[ωB97X-D3(BJ)] gaseous MoMe3⁺, triplet, cation of: trimethylmolybdenum: net atomic charge of molybdenum in the Hirshfeld scheme = 0.92 e, least positive Hirshfeld charge on one methyl ligand = 0.00 e, highest signed partial charge on one Me ligand (Hirshfeld partitioning) = 0.07 e, Mo Hirshfeld spin population = 1.84, minimum stockholder (Hirshfeld) spin population summed over the atoms of one methyl ligand = 0.04, highest Hirshfeld spin density on any one methyl ligand = 0.06
[RPBE at r2SCAN's lattice] 4H-SiC in P6_3mc, #186, C interstitial adjacent to substitutional Ga on the Si site (C_i–Ga_Si), 4H structure, net charge -1, Cs-symmetric geometry: C-C bond distance at the defect site = 1.355 Å
[one-shot HSE06 on r2SCAN+rVV10 orbitals and geometries] isolated slab with 8 metal-atom layers built from bulk ferroelectric Pca21 ZrO2 in the (101) orientation, 1 by 2 cell, polar axis c, positive face gains 3 F⁻ and negative face has as many O swapped out for F per 74 Å² cell (remark: not checked against measurements; the k-mesh can miss a band edge): ionization energy I at the face with positive polarization charge = 8.22 eV, VBM depth below the vacuum level of the negative polar face = 7.03 eV, EA of the positively polarized surface = 3.59 eV, χ (P⁻ surface) = 2.41 eV, computed band gap (counting any surface states) = 4.6 eV
[r2SCAN+rVV10] methyl-terminated amorphous SiO2 with residual OH (2.8 Si-CH3 and 1.4 OH per nm²), a model of SiOCH, reaction Si(OH)(OtBu)3 → C12H27O4Si* + H* (by O-H scission, opening one of the surface's Si-O bonds; Si(OH)(OtBu)3 = tris(tert-butoxy)(hydroxy)silane), cell footprint 1.45 nm² (remark: not checked against measurements; one patch of a glass that a learned potential made; the slab may have a lower form): adsorbed-product state energy with respect to the isolated reactants (with annealing of the surface) = -1.79 eV